Calculated properties

Within r²SCAN+rVV10, the band of the antisymmetric N-H stretch of hydrogen-bonded NH2 bonded to Si (one mode per cell) at the reacting site after the step N-H* + Hf(NEtMe)4 → N-Hf(NEtMe)3* + HNEtMe on β-Si3N4(0001) covered with NH2 (6.0 nm⁻²) and NH (6.0 nm⁻²) (1.5 nm² cell) (remark: such values missed their lab check in r2SCAN+rVV10; the product may have lower forms; rough for a hydrogen-bonded group) is found to have an anharmonic vibrational frequency in the Morse approximation of 3405 cm⁻¹.